Compound, Space group, System, Theory, Remark, Result, experimental value
Ba4 Cu1 F12 Ni1, #12, -, PBEsol, doubtful, largest on-site spin moment 1.463 μ_B, -
Ag1 Au1 Ce2 Sn2, #156, fixed Ce2AgAuGe2 cell, PBEsol, -, total magnetic moment per atom 0.30 Bohr magnetons per atom, -
As1 N1 O1, #9, fixed PNO cell, GLLB-SC, -, effective mass of electrons 0.49 m_0, -
Al3 Co2, #139, at p = 3 GPa, r²SCAN, -, total magnetic moment per atom 0.23 Bohr magnetons per atom, -
K1 Sb1 Se2, #127, -, SevenNet-0 (machine-learned potential), -, minimum optical phonon frequency ω_min at the Γ point (imaginary modes negative) -57.91 cm⁻¹, -
Rb3RhH6, Fm-3m, -, r²SCAN, -, ΔH_f -0.40 eV atom⁻¹, -
Mg4 Se1 Te4 Zn1, #44, -, PET-OMat-S (machine-learned potential), -, ΔH_f -0.86 eV atom⁻¹, -
C10H15N3S8, #1, -, r²SCAN+D3(BJ), -, average volume per atom 12.7 Å³/atom, -
Cd3 S1 Te4 Zn2, #160, -, PBEsol, -, average volume per atom 29.8 Å³/atom, -
Co1 H6 Na1 Pb1, #8, -, MACE-MPA-0 (machine-learned potential), doubtful: it relaxed to a cell whose proportions differ from the given one's by over 8%, Hill-averaged shear modulus G_H 9.28 GPa; E_Hill 23.85 GPa; VRH Poisson's ratio 0.285; longitudinal sound speed in the polycrystalline material 2.670 km/s; transverse elastic wave velocity in the polycrystal 1.463 km/s; elastic-constant Debye temperature T_D 208.9 K, -
As2 Cr1 Zr6, #189, at p = 10 GPa, PBEsol, -, average volume per atom 17.7 Å³/atom, -
K2 Pd1 Te2, #36, -, PBEsol, -, strong-absorption edge at α = 10 × 10⁴ cm⁻¹ 1.458 eV; RI at 589 nm 1.900; RI at 193 nm 1.389; extinction coefficient k at 193 nm 1.304, -
Pd12 Sc3 Ti1, #164, -, r²SCAN, -, density of states within about 0.4 eV of the Fermi energy 0.700 states/eV per atom, -
Nb3VSe10, Pm, +2% biaxial strain in the (001) plane, r²SCAN+D3(BJ), -, lattice parameter along the a axis 8.299 Å; cell length b 5.007 Å; lattice constant c 8.734 Å; volumetric mass density 5.124 g/cc; average nearest-neighbour interatomic distance 2.382 Å; minimum first-shell coordination distance d_min of Nb 2.276 Å, -
Fe9 Pd1 Pt2, #123, under uniaxial strain of -1% in the [001] direction, PBEsol, -, average volume per atom 12.4 Å³/atom, -
Fe2 Mn1 Pd1, #225, -, PBEsol, without LO-TO splitting, highest-frequency Γ mode without LO–TO splitting 234 cm⁻¹, -
Be1 Cd3 S3 Se1, #123, -, SOGGA, -, density of states within about 0.2 eV of the Fermi energy 0.139 states/eV per atom, -
NaCd2InS4, Cm, -, PBEsol, -, median photon energy hν for optical transitions 5.440 eV, -
Pt2In, P63/mmc, -, r²SCAN, -, average volume per atom 16.9 Å³/atom, -
GeSb2Te4, I-4m2, -, r²SCAN, -, lattice parameter along the a axis 6.080 Å; lattice constant c 12.04 Å; volumetric mass density 6.165 g/cc; average nearest-neighbour interatomic distance 3.009 Å, "GeSb2Te4 (stable, layered, R-3m): density 6.467 g/cm³ (calculated from lattice parameters)"
Pt2NiPdGe2, P-4m2, -, r²SCAN, -, average volume per atom 14.5 Å³/atom, -
Ag2 Au5 Mn1, #139, -, SevenNet-0 (machine-learned potential), without LO-TO splitting, highest-frequency Γ mode without LO–TO splitting 135 cm⁻¹, -
Co1 Ga1 Os1 Zr1, #216, -, HSE06, doubtful, calculated E_g (direct) 0.595 eV, -
Fe6 Ga2 N1, #123, -, PBEsol, -, average volume per atom 10.7 Å³/atom, -
Cd8 Mg2 S6 Se3 Te1, #6, at p = 2 GPa, HSE06, -, calculated band gap E_g 1.79 eV, -
Hf1 Mo2 Si8 Ti1, #3, -, SevenNet-0 (machine-learned potential), without LO-TO splitting, highest-frequency Γ mode without LO–TO splitting 340 cm⁻¹, -
S1 Sn5 Te4, #166, at p = 4 GPa, r²SCAN, -, average volume per atom 28.4 Å³/atom, -
Au1 Ga2 Pd1 Zr2, #164, "P-3m1 ordered phase, 25% dissimilar pairs", MS-PBEl, -, density of states within about 0.4 eV of the Fermi energy 0.524 states/eV per atom, -
Cl6 Cs1 Mn1 Y1, #163, -, HSE06, -, ΔH_f -2.16 eV atom⁻¹, -
As4 B1 Ga4 Sb1, #44, -, r²SCAN, -, ΔH_f -0.22 eV atom⁻¹, -
Cu7 Fe1, #225, -, MACE-MPA-0 (machine-learned potential), -, bulk modulus K 133 GPa, -
Li1 Na1 O6 Te1 Ti1, #146, -, BEEF-vdW, -, strong-absorption edge at α = 10 × 10⁴ cm⁻¹ 3.305 eV; reflectance at 589 nm 13.85 %; RI at 589 nm 2.185; extinction coefficient k at 589 nm 0.000; RI at 193 nm 2.138; extinction coefficient k at 193 nm 1.258, -